Si2GeC in Ama2, orthorhombic / MS2 (remark: doubtful: it includes the strain energy of another functional's geometry) / energy of mixing ΔE_mix (reference states: SiGe and SiC, both in space group Ama2): -163.8 meV per atom